an isolated pair of neutral Nb and Lu atoms, lowest electronic state found, spin-unrestricted
functional: scalar-relativistic LDA
remark: unlike r2SCAN's
number of unpaired electrons (n_α − n_β) at r = 1.4 Å: 2
number of unpaired electrons (n_α − n_β) at r = 1.5 Å: 2
number of unpaired electrons (n_α − n_β) at r = 1.6 Å: 2
number of unpaired electrons (n_α − n_β) at r = 1.8 Å: 2

Si(100)-(2×1), with one H on each dimer atom, etch step (*Si)2(*SiH)SiF + HF(g) + H2O(g) → (*Si)2SiF2 + *SiH2 + H2O(g) (HF breaking the Si-Si dimer bond, with H2O as the proton's relay), 1.18 nm² cell
functional: transition-state theory on RPBE//r2SCAN+rVV10
remark: r2SCAN+rVV10 missed its lab check on barriers
base-10 logarithm of the forward rate constant in s⁻¹ at 25 °C, with the adsorbed state as the initial state: -12.2
base-10 logarithm of the forward rate constant in s⁻¹ at 250 °C, with the adsorbed state as the initial state: -2.2